Within r2SCAN, HgSr₄As₂S₂ (I4/mmm, no. 139) is found to have an E_form of -1.64 eV/atom. MnGa(AsF6)F6 (P1) was studied in r²SCAN+U+rVV10, where its E_form equals -2.44 eV/atom. Within r2SCAN, Er6Ni5Si5I (P-6m2) is found to have an E_form of -0.91 eV/atom. Al₂Ir₂Th₃Ho₅ (F4̄3m, no. 216) was studied in r2SCAN, where its E_form equals -0.53 eV/atom. PbZrHf₂B₅ (P6̄m2, no. 187) was studied in PBEsol, where its E_form equals -0.90 eV/atom. LiHg2AlO4 (P2/c) was studied in r2SCAN, where its E_form equals -1.60 eV/atom. Cs2Mg15H32 (C2/m) was studied in r²SCAN+rVV10, where its E_form equals -0.27 eV/atom. Ti₄Hf₂N₅ (C2/m, no. 12) was studied in r2SCAN, where its E_form equals -1.80 eV/atom. PtPdS₄ (P2₁/c, no. 14) was studied in r²SCAN+rVV10, where its E_form equals -0.35 eV/atom. PdPbO₂ (Imma, no. 74) was studied in r²SCAN+rVV10, where its E_form equals -0.97 eV/atom. Pt₄Br₇F₉ (Pm, no. 6) was studied in rev-vdW-DF2, where its E_form equals -0.91 eV/atom. Within r2SCAN, Ir₂Ru₂Si₃As (P2₁/c, no. 14) is found to have an E_form of -0.60 eV/atom. V3(PO4)2 (P4332) was studied in HSE06, where its E_form equals -2.50 eV/atom. AlBeCsTe₃ (C2/c, no. 15) was studied in r²SCAN+rVV10, where its E_form equals -0.81 eV/atom. FePSe (P2₁/c, no. 14) was studied in r2SCAN, where its E_form equals -0.26 eV/atom. Within r²SCAN+rVV10, B₃AsO₆ (P2₁2₁2₁, no. 19) is found to have an E_form of -2.21 eV/atom.